Crystal; Theory; Remark; Result
the gas-phase reaction YF → Y + F; r2SCAN-D4//PBE0-D3(BJ); not checked against measurements; bond dissociation enthalpy at 298 K 661.7 kJ/mol
gas-phase reaction TaEt3 → TaEt2 + Et; CCSD(T)//PBE0-D3(BJ); a ground state's spin is unsure; bond dissociation enthalpy at 298 K 273.6 kJ/mol
gas-phase reaction Y(iBu)3 → Y(iBu)2 + iBu; r2SCAN-D4//PBE0-D3(BJ); not checked against measurements; bond dissociation enthalpy at 298 K 268.5 kJ/mol
gas-phase reaction Sn(vinyl)Cl3 → SnCl3 + vinyl; ωB97M-V//PBE0-D3(BJ); not checked against measurements; "bond dissociation enthalpy at 298 K 309.2 kJ/mol; Gibbs energy of reaction at 298 K and 1 bar 258 kJ/mol; Gibbs energy of reaction at 500 K and 1 bar 221 kJ/mol; Gibbs energy of reaction at 700 K and 1 bar 185 kJ/mol"
gas-phase reaction Si(OMe)3(OSiMe3) → Si(OMe)3 + OSiMe3; PBE0-D3(BJ); not checked against measurements; "bond dissociation enthalpy at 298 K 573.3 kJ/mol; reaction entropy at 298 K and 1 bar 195 J/(mol K)"
the gas-phase reaction GeMe3(NiPr2) → GeMe3 + NiPr2; PBE0-D3(BJ); not checked against measurements; "bond dissociation enthalpy at 298 K 287.9 kJ/mol; reaction entropy at 298 K and 1 bar 201 J/(mol K)"
gas-phase reaction Ga(nPr)Cl2 → GaCl2 + nPr; ωB97M(2)//PBE0-D3(BJ); not checked against measurements; bond dissociation enthalpy at 298 K 309.4 kJ/mol
gas-phase reaction Y(MeCp)3 → Y(MeCp)2 + MeCp; ωB97M(2)//PBE0-D3(BJ); not checked against measurements; bond dissociation enthalpy at 298 K 393.2 kJ/mol